Simulation summary

Crystal; Space group; Case; Method; Remark; Result; observed
Bi₃Y₄Sb; Pm3̄m; strained +4.5% in shear between [110] and [001]; LDA; doubtful; E(ε) − E(0) 2.443 meV/atom; -
LaNiGa2; Cmmm; -; PBEsol; -; "lattice parameter along the a axis 4.204 Å; lattice parameter b 17.44 Å; length of lattice vector c 4.183 Å; ρ 7.302 g/cm³; ⟨dNN⟩ 2.606 Å; distance from lanthanum to the closest atom in its first coordination shell 3.195 Å"; -
PtSn₄S₂Se₈; P3̄m1; pressurized to 6 GPa; PBE+D3(BJ); -; volume 21.1 Å3/atom; -
HfSnS4; R-3m; -; r2SCAN; doubtful: it includes the strain energy of another functional's geometry; formation energy -0.74 eV/atom; -
GaP; Pa3̄; -; PBEsol; -; "ρ 4.554 g/cm³; ⟨dNN⟩ 2.324 Å; lattice parameter along the a axis 6.647 Å; average distance from the P site to its 4 nearest neighbors 2.378 Å"; GaP (F-43m): density 4.13 g/cm³ (theoretical density)
Sc₂YLaO₆; P4/mmm; -; r²SCAN+rVV10; -; theoretical minimum direct band gap 3.007 eV; -
NbTa₅N₃; Cm; -; LAK; doubtful: it includes the strain energy of another functional's geometry; formation energy -0.94 eV/atom; -
cubic Cu₂S; -; -; PET-OMat-S (machine-learned potential); -; formation energy -0.05 eV/atom; Cu2S (α): formation enthalpy -79.5 kJ/mol (298.15 K)
SiGe; P63/mmc; -; AM05; -; volume 17.8 Å3/atom; -
ordered AlP₀.₃₇₅As₀.₆₂₅; Cm; Cm-ordered, unlike-pair fraction 46%; HSE06@PBE; -; theoretical minimum direct band gap 2.210 eV; -
YNbO4; P2/c; -; RPBE; -; harmonic mean of the directional hole effective masses 1.855 mₑ; -
NbP; P-6m2; -; PBE; -; volume 16.1 Å3/atom; -